Calculated properties

CsTe$_{2}$O$_{6}$ (Fd$\bar{3}$m)
functional: mBEEF
density of states within about 0.4 eV of the Fermi level: 0.057 states/eV per atom

Y2NbIr4Si3 (P-4m2)
functional: r2SCAN
density of states within about 0.4 eV of the Fermi level: 0.550 states/eV per atom

Ti-V-Mo compound TiV$_{8}$Mo$_{3}$ (P3m1)
functional: HISS
density of states within about 0.4 eV of the Fermi level: 0.393 states/eV per atom

TaNbMo$_{2}$S$_{8}$ (tantalum niobium molybdenum sulfide) (Pmm2), neutral $\mathrm{Ta_{Mo}}$ defect (site 2 of 2), supercell of 24 atoms
functional: HSE12
density of states within about 0.4 eV of the Fermi level: 0.341 states/eV per atom

In$_{2}$Ga$_{13}$Al$_{9}$N$_{15}$P$_{9}$ (Cm), intermediate pair configuration
functional: PBEsol
density of states within about 0.4 eV of the Fermi level: 0.077 states/eV per atom

TiPd3 (I4/mmm), Au substituting for Pd (site 2 of 2), 1 in 24
functional: vdW-DF-cx
density of states within about 0.4 eV of the Fermi level: 0.618 states/eV per atom

V5W4 (I4/mmm), Mo substituting for V (8-fold site), 1 in 15
functional: HSE06
density of states within about 0.4 eV of the Fermi level: 0.788 states/eV per atom

Mg-Ga-Sn compound Mg$_{14}$GaSn (Amm2)
functional: HSE03
density of states within about 0.4 eV of the Fermi level: 0.344 states/eV per atom

LaRhSb2 (C2/m), neutral Sb interstitial, 32-atom cell
functional: HSE06
density of states within about 0.4 eV of the Fermi level: 0.377 states/eV per atom

full-Heusler Co$_{2}$FeAl, $\mathrm{Sb_{Fe}}$ defect, substitution level 1/8
functional: optB88-vdW
remark: doubtful
density of states within about 0.4 eV of the Fermi level: 0.574 states/eV per atom
spin polarisation near the Fermi level: -25.10 %

Ti-Sn compound Ti$_{10}$Sn$_{7}$ (P$\bar{3}$1m)
functional: PBEsol
density of states within about 0.4 eV of the Fermi level: 0.884 states/eV per atom

Ta-W-Mo compound Ta$_{3}$W$_{2}$Mo (P3m1), $\mathrm{Nb_{Mo}}$ defect, substitution level 1/6
functional: MS-B86bl
density of states within about 0.4 eV of the Fermi level: 0.767 states/eV per atom

Ag-Sn compound Ag$_{2}$Sn (C2/m), $\mathrm{As_{Sn}}$ defect, substitution level 1/12
functional: r2SCAN
density of states within about 0.4 eV of the Fermi level: 0.308 states/eV per atom

L12-ordered CrPt$_{3}$, $\mathrm{In_{Cr}}$ defect, substitution level 1/8
functional: BLYP
density of states within about 0.4 eV of the Fermi level: 1.127 states/eV per atom
spin polarisation near the Fermi level: 52.13 %
largest spin moment on one atom: 2.988 μB

LaGe5 (Immm), Al substituting for Ge (10-fold site), 1 in 20
functional: HSE06
density of states within about 0.4 eV of the Fermi level: 0.346 states/eV per atom

Mn-Pt-Ni compound MnPtNi$_{2}$ (P4/mmm), neutral $\mathrm{Mn_{Pt}}$ defect, supercell of 32 atoms
functional: PBEsol
density of states within about 0.4 eV of the Fermi level: 1.101 states/eV per atom
spin polarisation near the Fermi level: 23.71 %
net spin moment of the cell: 39.66 μB
largest spin moment on one atom: 3.303 μB

W-Pd-Cu compound WPd$_{3}$Cu$_{2}$ (P4/mmm)
functional: r2SCAN
density of states within about 0.4 eV of the Fermi level: 0.589 states/eV per atom

Ca$_{2}$Ir$_{3}$O$_{8}$ (calcium iridium oxide) (R$\bar{3}$m), $\mathrm{Na_{Ca}}$ defect, substitution level 1/4
functional: PBEsol
density of states within about 0.4 eV of the Fermi level: 0.609 states/eV per atom

Sc-Ru-Zn compound Sc$_{2}$RuZn$_{4}$ (P4/nmm), $\mathrm{Cd_{Zn}}$ defect, substitution level 1/16
functional: r2SCAN
density of states within about 0.4 eV of the Fermi level: 0.251 states/eV per atom

Au-Al compound Au$_{3}$Al$_{2}$ (Pnma)
functional: HSE06
remark: doubtful
density of states within about 0.4 eV of the Fermi level: 0.186 states/eV per atom

Mg2PdBi (P4/mmm), Ag substituting for Mg, 1 in 16
functional: PBEsol
density of states within about 0.4 eV of the Fermi level: 0.348 states/eV per atom

Cu3Au-type PdCu$_{3}$, vanadium atom occupying a Pd lattice site, substitution level 1/8
functional: r2SCAN
density of states within about 0.4 eV of the Fermi level: 0.400 states/eV per atom
spin polarisation near the Fermi level: 11.47 %
net spin moment of the cell: 3.366 μB
largest spin moment on one atom: 2.205 μB

Ti-Ni-Zn-Al compound TiNi$_{2}$ZnAl$_{4}$ (I4/mmm), $\mathrm{Nb_{Ti}}$ defect, substitution level 1/4
functional: HSEsol
density of states within about 0.4 eV of the Fermi level: 0.279 states/eV per atom

cubic rhenium trioxide, $\mathrm{H_{O}}$ defect, substitution level 1/24
functional: HSEsol
density of states within about 0.4 eV of the Fermi level: 0.193 states/eV per atom